DFT results

formula  case  functional  remark  +4/+2 trap level above the valence band edge of amorphous In2O3 [eV]
complex of one oxygen vacancy and 2 hydrogen atoms near the a-HfO2/a-In2O3 interface  depth in a-In2O3 = 0.6 Å, relative to interface 1  TASK  one site in one model; one charge is only metastable; the glass itself may hold the carrier; the passivant doesn't stay bonded at the defect; includes a wider rearrangement of the stack; the same calculation in HSE06 missed its lab check  2.10